Simulation summary

Ca2CuGa3Ge4 [P-4m2] was studied in r2SCAN meta-GGA, where its real dielectric function ε1(633 nm) equals 5.4 and its ε2 at 633 nm equals 23.
Within r2SCAN meta-GGA, KOH·H2O [P21/c] is found to have an O–H nearest-neighbor distance of 0.97 Å and a K–O nearest-neighbor distance of 2.77 Å.
spinel LiGaCr4O8 was studied in r2SCAN+U, where its highest spin moment in any atom-centred sphere equals 2.39 Bohr magnetons and its relative energy of the lowest-lying non-altermagnetic spin structure (lowest altermagnet taken as zero) equals -1.8 meV per magnetic atom.
Within r2SCAN+rVV10, CsCl-type rubidium bromide [Pm-3m] is found to have an average QTAIM charge of Rb of 0.83 e and an average QTAIM charge of Br of -0.83 e.
Within r2SCAN meta-GGA, Sc6Ru5Ga [Immm] is found to have an E_form of -0.64 eV atom⁻¹.
C10H18CdN4O8 [C2/m] was studied in r2SCAN+rVV10, where its C44 equals 3.8 GPa, its C55 equals 25.3 GPa, its C66 equals 0.9 GPa, its C15 equals 1.8 GPa, its C25 equals 0.7 GPa and its C35 equals -9.0 GPa.
Within r2SCAN+rVV10, ZrSnSe3 [Pnma] is found to have a band-gap shift per unit pressure of -73.7 meV/GPa, a theoretical band-gap deformation potential dE_g/d ln V of 1.95 eV, a theoretical hydrostatic deformation potential of the lowest direct gap (dE/d ln V) of 2.05 eV and an inverse volume compressibility of 26.5 GPa.
Na3Tc2O6 [C2/m] was studied in r2SCAN meta-GGA, where its theoretical band-gap energy equals 0.00 eV.
Within r2SCAN meta-GGA, Ti2CrFeIr2Al2 [P-4m2] is found to have an unsigned on-site spin magnetic moment (Cr, w/ SOC) of 2.82 Bohr magnetons and an unsigned on-site spin magnetic moment (Fe, w/ SOC) of 1.75 Bohr magnetons.
MnNi6Ge [P4/mmm] was studied in r2SCAN meta-GGA, where its μ_Mn equals 3.55 Bohr magnetons.
Within r2SCAN+rVV10, YbAuBi [P63mc] is found to have an ε2^inter(3 eV) of 24 and an ε2^inter(5 eV) of 7.0.
Pd4Au4In [I4/mmm] was studied in r2SCAN meta-GGA, where its unscreened free-carrier plasma energy ħω_p equals 6.85 eV, its minimum principal-axis bare plasma energy ħω_p,min equals 6.56 eV, its −ε′/ε″ (633 nm) equals 0.53, its total solar absorptance of an opaque surface equals 34 %, its daylight transmittance of a 10 nm film equals 34 % and its width of the hyperbolic region equals 0.00 eV.